DFT results

Zr10CrW in P-1 / PBEsol / bulk modulus B_0 104 GPa
NbVIr10 in C2/m, monoclinic / PBEsol / bulk modulus B_0 357 GPa
ordered FrNa0.5Li0.5S in P-4m2, tetragonal / PBEsol / bulk modulus B_0 23 GPa
TiCrAs2 in Pmc21, orthorhombic / PET-OMat-S (machine-learned potential) / bulk modulus B_0 73 GPa
Rh2CoGe in I4/mmm, tetragonal / r2SCAN (remark: doubtful: it relaxed to a cell whose proportions differ from the given one's by over 8%) / bulk modulus B_0 220 GPa
SrMg5Te6 in C2/m, monoclinic / PET-MAD-S 1.6 (machine-learned potential) / bulk modulus B_0 44 GPa
Cu2SnS2Se in Cmc21, orthorhombic / PET-OMAD-S+D3(BJ) (machine-learned potential) / bulk modulus B_0 78 GPa
TaGaO2 in R-3m, rhombohedral / MACE-MPA-0 (machine-learned potential) / bulk modulus B_0 77 GPa
Rb2KCu3Sb2 in R-3m, rhombohedral / MACE-MPA-0 (machine-learned potential) / bulk modulus B_0 21 GPa
Fe2Ga in P-3m1, trigonal / PET-OMat-S (machine-learned potential) / bulk modulus B_0 132 GPa
Zr3VSb2As2 in P-6m2, hexagonal / SevenNet-0 (machine-learned potential) / bulk modulus B_0 91 GPa
Ba4Sb2S in I4/mmm, tetragonal / PET-MAD-S 1.6 (machine-learned potential) / bulk modulus B_0 31 GPa
InMn4NiSe8 in F-43m, cubic / PBEsol / bulk modulus B_0 51 GPa
La2BiAs in P4/mmm, tetragonal / MACE-MPA-0 (machine-learned potential) / bulk modulus B_0 52 GPa
CaPd2GeSi in P4/nmm, tetragonal / HISS / bulk modulus B_0 105 GPa
LiNbRuGe in F-43m, cubic, at the lattice parameters of LiNbRuSi / PET-OMat-S+D3(BJ) (machine-learned potential) / bulk modulus B_0 215 GPa